At the HSE06 (CP2K, on relaxed structures, arrangements: 3) level, F hopping along Si³⁺-O-Si⁴⁺ at a Si(111)/SiO2 interface, model B (across 22: Si-O-Si 137°) at -2.4% strain with charge -1 shows a formation energy relative to the atom in crystalline Si and a host with the same charge of -2.31 eV.
According to HSE06, P hopping along O-Si⁴⁺-O in amorphous SiO2, model F (around 50: Si-O-Si 126° and 130°) with charge +1 has a formation energy relative to the atom in crystalline Si and a host with the same charge of -0.53 eV, an energy change in the hop of 1.99 eV and a migration barrier of 3.09 eV.